{"formula": "clean monoclinic HfO2(-111) surface", "case": "surface Hf atom (bonded to 6 O, and to C of the adsorbate; 0.7 Å below the adsorbate-free surface's top heavy atom) beside the adsorbed product of the step GaEt3 → GaEt2* + Et*, coverage 0.76 × 10¹⁴ cm⁻²", "xc": "PBEsol ΔSCF on r2SCAN+rVV10 geometries", "remark": "its lab check passed, but had no case like this; its calibration, in a metal, may not carry over; the product may have lower forms; less sure for a transition metal in a compound", "Hf 4f7/2 binding energy (referenced to the vacuum level of the adsorbate-free surface, calibrated to one measured line) [eV]": 20.81}